{"formula": "C4Ca3CdO12", "sg": "P-1", "xc": "PBE", "remark": "doubtful: the cell and its end members may not have kept one structure", "alloy formation enthalpy from the Pnma parent compounds CaCO3 and CdCO3 [meV atom⁻¹]": -1.525}